Relaxed structures from a DFT study of an ordered monolayer of the phosphonic acid C18H39O3P (R-PO(OH)2 → RPO3H* + H*, R = octadecyl, H* on a surface anion) on bare AlN(10-10)

They can include metastable forms, forms that only their symmetry keeps from distorting, and reference structures, such as a clean host or a free molecule. Many lattices were held, and may come from another functional. Learned potentials proposed many of the starting structures, and made any amorphous part.

A slab (40 Al, 36 C, 78 H, 40 N, 6 O and 2 P atoms), relaxed in rev-vdW-DF2 with the first 40 atoms held:
202
Lattice="-13.2937 -1.4621 0 -0.3952 -5.8486 0 0 0 54" pbc="T T F"
N -5.389 -6.379 1
N -13.207 -4.917 1
N -2.651 -4.917 1
N -10.469 -3.455 1
N -7.731 -1.993 1
Al -12.383 -6.46 1.201
Al -9.645 -4.998 1.201
Al -6.907 -3.536 1.201
Al -4.17 -2.074 1.201
Al -1.432 -0.612 1.201
N -10.665 -6.383 1.84
Al -4.295 -5.133 1.763
N -7.927 -4.92 1.84
Al -12.113 -3.671 1.763
Al -1.557 -3.671 1.763
N -5.19 -3.458 1.84
Al -9.376 -2.209 1.763
N -13.008 -1.996 1.84
N -2.452 -1.996 1.84
Al -6.638 -0.747 1.763
N -4.031 -5.627 3.64
N -11.849 -4.165 3.64
N -1.293 -4.165 3.64
N -9.112 -2.703 3.64
N -6.374 -1.241 3.64
Al -10.961 -5.829 3.68
Al -0.405 -5.829 3.68
Al -8.223 -4.367 3.68
Al -5.485 -2.905 3.68
Al -2.747 -1.443 3.68
N -12.045 -7.092 4.535
Al -5.674 -5.846 4.512
N -9.308 -5.63 4.535
Al -2.936 -4.384 4.512
N -6.57 -4.168 4.535
Al -10.754 -2.921 4.512
Al -0.198 -2.921 4.512
N -3.832 -2.706 4.535
Al -8.017 -1.459 4.512
N -1.094 -1.244 4.535
Al -12.332 -6.565 6.346
N -5.394 -6.358 6.324
N -13.232 -4.893 6.334
N -2.653 -4.891 6.331
Al -6.851 -3.636 6.341
N -10.484 -3.439 6.326
Al -4.099 -2.183 6.344
N -7.749 -1.961 6.342
Al -1.373 -0.725 6.347
Al -9.587 -5.117 6.356
Al -7.039 -6.553 7.215
N -10.695 -6.367 7.24
Al -4.299 -5.105 7.214
N -7.927 -4.879 7.243
Al -12.13 -3.649 7.231
N -5.199 -3.428 7.233
Al -9.411 -2.19 7.23
Al -1.563 -3.659 7.272
N -13.031 -1.964 7.256
N -2.459 -1.978 7.265
N -4.026 -5.616 8.996
N -11.856 -4.16 9.005
Al -5.478 -2.919 9.027
N -6.355 -1.253 9.047
Al -10.938 -5.812 9.075
Al -0.396 -5.837 9.064
Al -8.251 -4.395 9.083
N -1.295 -4.171 9.117
N -9.121 -2.723 9.064
Al -2.747 -1.428 9.058
Al -8.085 -1.342 9.697
N -12.03 -7.117 9.903
Al -5.658 -5.84 9.909
N -9.304 -5.644 9.865
N -6.563 -4.176 9.885
N -3.827 -2.711 9.9
N -1.088 -1.264 9.937
Al -13.45 -4.389 9.987
Al -2.96 -4.397 9.982
Al -10.763 -2.962 9.974
H -12.194 -6.837 10.889
H -6.575 -3.934 10.899
H -4.053 -2.462 10.884
H -1.204 -0.962 10.924
O -5.264 -6.191 11.582
O -12.912 -4.737 11.629
O -3.047 -4.958 11.66
O -10.718 -3.439 11.66
P -4.445 -5.105 12.423
P -12.009 -3.768 12.531
O -5.181 -3.799 12.503
H -10.78 -6.534 12.733
O -12.748 -2.533 12.935
H -3.157 -1.937 12.972
H -9.459 -5.431 13.17
C -10.39 -5.893 13.545
H -1.79 -0.995 13.617
H -8.922 -2.661 13.751
C -2.824 -1.32 13.828
C -11.414 -4.799 13.885
C -4.13 -5.943 13.968
H -1.815 -3.858 14.156
H -5.13 -6.232 14.34
H -12.314 -5.258 14.327
H -7.678 -1.522 14.302
H -11.001 -4.104 14.639
C -8.641 -1.991 14.589
H -3.717 -5.214 14.682
C -10.11 -6.763 14.775
H -7.65 -4.612 14.956
H -0.782 -2.723 15.026
C -1.754 -3.247 15.08
C -2.856 -2.192 15.083
H -10.662 -1.401 15.076
H -3.851 -2.672 15.168
H -0.66 -5.753 15.339
H -6.416 -3.492 15.539
H -9.816 -6.11 15.621
C -7.404 -3.927 15.791
C -8.453 -2.815 15.868
H -2.743 -1.554 15.98
H -9.427 -3.262 16.152
H -6.073 -0.676 16.244
H -12.964 -6.122 16.313
C -0.643 -5.19 16.294
C -1.768 -4.157 16.307
H -2.745 -4.676 16.384
H -12.419 -3.32 16.495
H -8.189 -2.13 16.699
H -5.263 -5.4 16.892
C -6.263 -5.836 17.089
C -7.31 -4.721 17.098
H -1.696 -3.538 17.221
H -8.302 -5.158 17.328
C -12.422 -2.771 17.457
H -4.93 -2.566 17.515
H -11.467 -2.21 17.49
H -1.249 -0.876 17.451
C -0.291 -0.318 17.467
H -11.228 -5.275 17.655
H -7.088 -4.024 17.932
H -3.76 -1.442 18.216
H -0.683 -5.603 18.419
C -4.757 -1.898 18.381
C -5.819 -0.796 18.388
C -11.273 -4.734 18.622
H -13.401 -4.349 18.57
C -12.457 -3.769 18.612
H -6.814 -1.247 18.574
H -10.33 -4.156 18.691
H -3.792 -4.471 18.768
H -9.659 -1.383 18.845
H -6.027 -5.96 19.239
H -2.652 -3.344 19.511
H -12.487 -3.217 19.572
H -12.268 -6.334 19.685
C -3.644 -3.818 19.651
C -4.722 -2.733 19.663
C -10.139 -6.697 19.813
C -11.333 -5.745 19.766
H -5.713 -3.203 19.821
H -9.206 -6.109 19.918
H -2.26 -0.546 20.011
H -8.523 -3.347 20.062
H -4.559 -2.065 20.531
H -11.403 -5.201 20.728
H -1.535 -5.251 20.761
H -10.755 -2.468 20.833
C -2.518 -5.744 20.897
C -3.617 -4.679 20.915
C -9.831 -1.868 20.949
H -4.6 -5.171 21.044
C -8.626 -2.805 21.024
H -7.702 -2.204 21.133
H -1.104 -2.458 21.229
H -7.395 -5.281 21.271
H -3.485 -4.027 21.801
H -9.939 -1.332 21.912
H -13.289 -2.789 22.016
H -9.64 -4.411 22.058
C -0.98 -1.824 22.128
C -7.512 -4.76 22.242
C -8.712 -3.816 22.167
C -2.082 -0.764 22.156
H -3.062 -1.263 22.287
H -13.268 -5.892 22.444
H -6.588 -4.168 22.383
H -5.876 -1.424 22.483
H -2.343 -5.966 23.045
H -8.81 -3.273 23.128
H -8.541 -6.397 23.208
C -13.152 -5.241 23.326
H -12.153 -4.777 23.266
C -7.623 -5.8 23.359
C -0.956 -2.714 23.372
C -6.016 -0.88 23.433
H -1.942 -3.203 23.484
H -5.487 -6.16 23.626
H -13.169 -5.882 24.222
H -6.124 -1.63 24.232
H -7.752 -5.28 24.326
H -0.825 -2.082 24.269

A slab (40 Al, 36 C, 78 H, 40 N, 6 O and 2 P atoms), relaxed in rev-vdW-DF2 with the first 40 atoms held:
202
Lattice="-1.9475 10.235 0 -7.8182 1.4622 0 0 0 54" pbc="T T F"
N -2.256 0.931 1
N -7.336 3.856 1
N -4.598 5.318 1
N -1.861 6.78 1
N -6.941 9.704 1
Al -6.512 2.313 1.201
Al -3.774 3.775 1.201
Al -1.037 5.237 1.201
Al -6.117 8.161 1.201
Al -3.379 9.623 1.201
Al -1.162 2.178 1.763
N -4.794 2.39 1.84
N -2.057 3.852 1.84
Al -6.243 5.102 1.763
Al -3.505 6.564 1.763
N -7.137 6.777 1.84
N -4.399 8.239 1.84
Al -8.585 9.489 1.763
Al -5.847 10.951 1.763
N -9.48 11.163 1.84
N -0.898 1.683 3.64
N -5.979 4.608 3.64
N -3.241 6.07 3.64
N -8.321 8.994 3.64
N -5.583 10.456 3.64
Al -0.01 0.019 3.68
Al -5.09 2.944 3.68
Al -2.352 4.406 3.68
Al -7.433 7.33 3.68
Al -4.695 8.792 3.68
Al -2.541 1.465 4.512
N -6.175 1.681 4.535
N -3.437 3.143 4.535
Al -7.621 4.389 4.512
Al -4.884 5.851 4.512
N -8.517 6.067 4.535
Al -2.146 7.314 4.512
N -5.78 7.529 4.535
N -3.042 8.991 4.535
Al -7.226 10.238 4.512
N -2.264 0.961 6.347
Al -6.451 2.21 6.337
Al -3.707 3.673 6.349
N -7.34 3.889 6.326
N -4.597 5.346 6.337
N -1.888 6.802 6.336
Al -6.064 8.045 6.341
N -6.964 9.718 6.321
Al -0.988 5.133 6.351
Al -3.32 9.505 6.356
Al -1.154 2.218 7.227
N -4.795 2.409 7.233
Al -6.241 5.132 7.229
N -7.157 6.796 7.241
N -4.432 8.257 7.24
Al -8.618 9.52 7.227
Al -5.875 10.957 7.207
N -9.484 11.21 7.226
N -2.074 3.888 7.293
Al -3.516 6.59 7.281
Al -5.075 2.93 9.023
N -5.94 4.598 9.012
Al -7.458 7.351 9.026
N -8.36 8.999 9.01
N -5.621 10.43 9.033
N -0.845 1.708 9.052
Al -2.345 4.431 9.119
N -3.243 6.086 9.133
Al -4.666 8.782 9.067
Al -1.972 10.22 9.058
Al -2.515 1.417 9.727
N -6.157 1.662 9.869
N -3.385 3.053 9.938
N -8.483 6.045 9.923
N -5.794 7.514 9.885
N -3.084 9.065 9.878
Al -7.27 10.216 9.925
Al -7.558 4.406 9.959
Al -4.909 5.858 9.979
Al -2.196 7.464 10.002
H -6.21 1.945 10.867
H -3.697 3.203 10.929
H -8.494 6.371 10.914
H -6.003 7.741 10.878
O -7.147 4.054 11.637
O -7.181 9.679 11.592
O -4.922 5.318 11.66
O -1.676 7.118 11.659
O -4.989 2.866 12.307
P -5.744 4.172 12.374
P -8.099 8.653 12.384
O -7.45 7.3 12.463
H -5.542 9.608 13.687
H -8.558 10.513 13.794
H -6.256 5.791 14.037
C -8.39 9.436 13.979
C -6.123 4.695 14.058
H -3.267 4.765 14.058
H -7.114 4.259 14.277
H -1.516 7.55 14.365
C -5.914 9.881 14.692
H -3.066 10.02 14.718
H -6.046 10.981 14.684
H -4.962 3.134 14.995
H -7.078 8.104 15.03
C -7.252 9.191 14.974
C -5.101 4.225 15.102
C -3.732 4.906 15.053
H -3.856 6 15.182
H -8.747 6.417 15.247
H -4.732 8.369 15.672
C -3.539 10.165 15.71
H -1.733 1.023 15.828
C -4.895 9.462 15.753
H -6.596 1.506 15.956
H -2.664 3.266 15.967
H -7.597 9.497 15.977
H -5.539 4.383 16.104
C -2.807 4.351 16.141
C -1.442 5.031 16.226
H -1.586 6.114 16.414
H -6.482 6.563 16.497
H -2.436 8.56 16.653
H -5.337 9.62 16.757
C -2.612 9.643 16.812
C -7.138 1.586 16.918
H -4.376 1.581 17.135
H -7.307 2.67 17.079
H -3.314 4.432 17.123
H -8.202 4.83 17.12
C -8.369 5.906 17.325
C -7.018 6.609 17.464
H -4.258 6.653 17.637
H -7.184 7.686 17.661
H -3.137 9.717 17.785
H -8.097 10.177 17.924
C -8.21 11.272 18.046
C -4.878 1.68 18.117
H -2.106 1.685 18.304
H -4.987 2.769 18.288
H -1.087 4.485 18.293
H -5.97 4.949 18.381
C -6.118 6.034 18.556
C -4.755 6.724 18.624
H -1.967 6.768 18.782
H -4.902 7.808 18.806
H -5.801 10.233 19.019
H -8.731 11.406 19.014
C -3.983 1.084 19.203
C -2.61 1.751 19.287
H -2.745 2.835 19.48
H -7.666 3.333 19.52
H -3.683 5.068 19.513
H -6.624 6.112 19.537
C -3.831 6.151 19.698
C -2.469 6.842 19.766
H -2.617 7.926 19.946
H -7.51 8.417 19.99
H -3.474 10.32 20.145
H -4.49 1.161 20.184
C -1.705 1.156 20.366
C -0.366 1.879 20.498
H -5.415 3.398 20.644
H -1.376 5.194 20.645
H -8.368 4.41 20.729
H -4.327 6.222 20.685
C -1.555 6.268 20.85
C -8.032 8.453 20.966
H -5.268 8.513 21.132
H -8.21 9.527 21.172
H -2.233 1.176 21.339
H -7.103 1.673 21.363
C -7.26 2.752 21.566
C -5.905 3.456 21.635
H -3.139 3.504 21.711
H -6.065 4.535 21.828
H -2.076 6.305 21.825
H -6.963 6.795 21.859
C -7.118 7.876 22.049
C -5.761 8.576 22.122
H -2.999 8.613 22.2
H -5.919 9.656 22.31
H -4.813 1.808 22.522
H -7.757 2.805 22.554
C -4.96 2.893 22.697
C -3.6 3.592 22.712
H -3.754 4.675 22.876
H -4.682 6.925 23.016
H -7.624 7.944 23.032
C -4.822 8.011 23.188
C -3.456 8.698 23.204
H -3.598 9.781 23.376
H -2.463 1.969 23.625
H -5.432 2.978 23.695
H -1.663 3.556 23.725
C -2.64 3.048 23.768
H -2.332 7.056 24.103
H -5.295 8.103 24.185
H -9.335 10.098 24.212
C -2.499 8.136 24.253
H -3.047 3.184 24.784
H -2.902 8.269 25.271

A slab (40 Al, 36 C, 78 H, 40 N, 6 O and 2 P atoms), relaxed in rev-vdW-DF2 with the first 40 atoms held:
202
Lattice="-13.2937 -1.4621 0 -0.3952 -5.8486 0 0 0 54" pbc="T T F"
N -5.389 -6.379 1
N -13.207 -4.917 1
N -2.651 -4.917 1
N -10.469 -3.455 1
N -7.731 -1.993 1
Al -12.383 -6.46 1.201
Al -9.645 -4.998 1.201
Al -6.907 -3.536 1.201
Al -4.17 -2.074 1.201
Al -1.432 -0.612 1.201
N -10.665 -6.383 1.84
Al -4.295 -5.133 1.763
N -7.927 -4.92 1.84
Al -12.113 -3.671 1.763
Al -1.557 -3.671 1.763
N -5.19 -3.458 1.84
Al -9.376 -2.209 1.763
N -13.008 -1.996 1.84
N -2.452 -1.996 1.84
Al -6.638 -0.747 1.763
N -4.031 -5.627 3.64
N -11.849 -4.165 3.64
N -1.293 -4.165 3.64
N -9.112 -2.703 3.64
N -6.374 -1.241 3.64
Al -10.961 -5.829 3.68
Al -0.405 -5.829 3.68
Al -8.223 -4.367 3.68
Al -5.485 -2.905 3.68
Al -2.747 -1.443 3.68
N -12.045 -7.092 4.535
Al -5.674 -5.846 4.512
N -9.308 -5.63 4.535
Al -2.936 -4.384 4.512
N -6.57 -4.168 4.535
Al -10.754 -2.921 4.512
Al -0.198 -2.921 4.512
N -3.832 -2.706 4.535
Al -8.017 -1.459 4.512
N -1.094 -1.244 4.535
N -5.408 -6.361 6.334
Al -9.58 -5.093 6.342
N -13.219 -4.893 6.349
N -2.673 -4.91 6.322
Al -6.852 -3.64 6.345
N -10.474 -3.414 6.324
Al -4.119 -2.186 6.345
N -7.737 -1.962 6.332
Al -1.374 -0.736 6.342
Al -12.318 -6.573 6.359
N -10.67 -6.322 7.237
Al -4.315 -5.114 7.226
N -7.933 -4.892 7.25
Al -1.58 -3.681 7.218
Al -12.104 -3.631 7.231
Al -9.392 -2.155 7.231
N -13.04 -1.978 7.245
N -2.463 -1.997 7.24
Al -7.047 -6.573 7.259
N -5.208 -3.432 7.263
N -4.024 -5.65 9.007
Al -8.243 -4.335 9.034
N -9.115 -2.673 9.008
Al -2.746 -1.463 9.026
Al -10.969 -5.835 9.077
N -1.328 -4.223 9.056
N -11.804 -4.121 9.066
Al -5.5 -2.902 9.066
Al -13.248 -1.473 9.09
N -6.372 -1.24 9.092
Al -13.467 -4.436 9.734
N -12.062 -7.024 9.89
N -9.284 -5.626 9.895
N -6.569 -4.193 9.912
N -3.824 -2.738 9.89
N -1.06 -1.347 9.915
Al -5.652 -5.845 9.963
Al -2.973 -4.411 9.953
Al -10.765 -2.77 9.983
Al -8.043 -1.455 9.96
H -9.399 -5.317 10.878
H -6.777 -3.957 10.904
H -3.857 -2.439 10.886
H -1.326 -1.171 10.913
O -5.157 -6.155 11.621
O -2.919 -4.92 11.635
O -10.283 -3.272 11.609
O -8.047 -2.015 11.62
O -2.625 -1.518 12.32
P -3.759 -6.055 12.359
P -8.96 -3.014 12.451
H -10.455 -6.139 12.742
O -8.24 -4.292 12.746
H -5.311 -3.813 13.151
H -11.416 -1.334 13.206
C -10.856 -6.758 13.565
H -11.896 -4.156 13.699
C -9.477 -2.046 13.883
C -4.158 -5.466 13.998
C -4.716 -4.034 14.057
H -3.877 -3.315 14.064
H -13.133 -5.267 14.313
H -8.549 -1.634 14.316
H -4.904 -6.187 14.375
H -3.259 -5.575 14.625
C -12.167 -4.786 14.569
H -9.905 -2.744 14.623
H -6.303 -1.899 14.626
C -11.094 -5.859 14.779
H -13.209 -2.191 14.802
H -10.137 -5.369 15.044
H -6.56 -4.41 15.092
C -5.626 -3.847 15.273
H -1.108 -1.831 15.499
C -5.959 -2.387 15.561
H -11.374 -6.483 15.651
C -0.123 -1.36 15.689
C -12.345 -3.907 15.81
H -5.036 -1.854 15.865
H -8.02 -6.091 15.976
H -1.589 -4.662 15.97
H -11.377 -3.429 16.056
H -5.153 -4.297 16.168
H -7.939 -2.751 16.343
C -7.021 -2.21 16.644
H -12.581 -4.554 16.678
H -2.684 -5.79 16.788
C -7.756 -6.595 16.926
C -1.707 -5.277 16.886
C -0.201 -0.476 16.938
H -2.836 -2.778 17.075
H -12.521 -1.431 17.087
H -9.484 -4.449 17.245
H -6.855 -6.072 17.3
H -9.404 -1.093 17.542
H -6.682 -2.7 17.579
H -0.345 -1.117 17.83
C -8.9 -6.418 17.922
H -3.866 -3.895 17.98
C -2.906 -3.343 18.027
C -1.757 -4.349 18.101
H -4.105 -0.854 18.142
C -9.246 -4.956 18.2
H -0.795 -3.807 18.193
H -10.989 -2.794 18.534
H -8.355 -4.437 18.602
H -11.311 -5.286 18.756
H -8.247 -1.075 18.874
H -1.853 -4.954 19.023
H -5.082 -1.976 19.096
C -4.14 -1.393 19.11
C -10.414 -4.782 19.169
H -5.797 -4.76 19.212
C -2.957 -2.358 19.195
H -2.011 -1.782 19.237
C -10.746 -3.323 19.476
H -12.835 -7.001 19.868
H -9.847 -2.82 19.881
H -12.807 -3.655 20.047
H -10.187 -5.31 20.117
H -3.011 -2.922 20.147
H -6.729 -5.906 20.182
C -5.803 -5.299 20.181
C -4.59 -6.227 20.252
H -3.663 -5.621 20.253
H -7.116 -2.855 20.285
C -11.903 -3.164 20.461
C -12.227 -1.709 20.801
H -11.729 -7.076 21.241
H -1.02 -3.92 21.212
H -4.204 -0.919 21.219
C -5.86 -4.283 21.322
H -8.004 -3.976 21.327
H -4.939 -3.666 21.307
C -7.082 -3.365 21.269
H -1.012 -0.567 21.307
H -8.8 -6.735 21.369
H -11.667 -3.713 21.394
C -0.114 -0.103 21.76
C -0.824 -4.503 22.133
H -5.849 -4.82 22.291
H -6.182 -1.695 22.303
C -8.33 -1.41 22.337
C -7.097 -2.312 22.38
H -2.584 -2.365 22.499
H -9.256 -1.994 22.467
H -13.225 -5.503 22.597
H -2.9 -4.861 22.624
H -13.205 -2.145 22.681
H -8.696 -6.493 23.13
C -2.018 -4.372 23.08
C -2.371 -2.926 23.43
H -7.04 -2.819 23.362
H -4.185 -0.801 23.776
H -4.436 -3.32 23.929
H -1.491 -2.429 23.883
H -1.81 -4.935 24.011
C -3.566 -2.806 24.377
C -3.934 -1.357 24.695
H -3.094 -0.829 25.175
H -3.342 -3.348 25.315
H -4.801 -1.295 25.371
